Task: estimate the r²SCAN result for glassy Al₀.₆₇Ba₀.₃₃O₁.₃₃₅ (remark: a learned potential made the glass).
Answer: DC dielectric constant 10.7

Task: estimate the r²SCAN result for glassy silicon aluminum oxynitride (Al/(Si+Al) = 0.47, N/(N+O) = 0.44) (remark: a learned potential made the glass).
Answer: DC dielectric constant 7.44